DFT results

Within r2SCAN meta-GGA, monoclinic SrBa3N2FBr (space group No. 6) is found to have an alloy formation enthalpy from the R-3m parent compounds Ba4N2FBr and Sr4N2FBr of 8.454 meV/atom.
Within DFT (PBEsol), In substituting for Al in TiAuAl (space group I4mm) (1 in 9) is found to have an average DOS within approximately ±0.4 eV of the Fermi level of 0.642 states/eV per atom.